DFT results

[DFT (PBEsol)] MgIn2S4 [Fd-3m]: average electron effective mass = 0.38 mₑ
[DFT (PBEsol)] orthorhombic perovskite BaZrS3, (010) in-plane biaxial strain of -3%: average electron effective mass = 0.25 mₑ
[DFT (PBEsol)] Pb2HfSnO6 [P4mm]: average electron effective mass = 0.33 mₑ
[AM05] YTaO4 [P-4m2] (remark: doubtful): average electron effective mass = 0.65 mₑ
[PBE+D3(BJ)] ordered In0.75Ga0.25Te0.5Se0.5 [P3m1], uniaxial strain ε = -0.5% along [1-100] (remark: doubtful: the gap is so narrow that the bands may be inverted): average electron effective mass = 0.05 mₑ
[mBJ] GeHfO4 [Cmmm]: average electron effective mass = 0.43 mₑ
[DFT (PBE)] CdZn2S2Se [P3m1]: average electron effective mass = 0.11 mₑ
[DFT (PBEsol)] YGa3InN5 [Imm2]: average electron effective mass = 0.36 mₑ
[r2SCAN meta-GGA] KBiHf2O6 [Amm2]: average electron effective mass = 1.12 mₑ
[DFT (PBEsol)] Ba3CdSn4O12 [Pmm2]: average electron effective mass = 0.24 mₑ
[optB88-vdW] SbNbF8 [Cmmm] (remark: doubtful): average electron effective mass = 1.87 mₑ
[DFT (PBE)] Pb2SeTe [P4/mmm] (remark: doubtful: the gap is so narrow that the bands may be inverted): average electron effective mass = 0.13 mₑ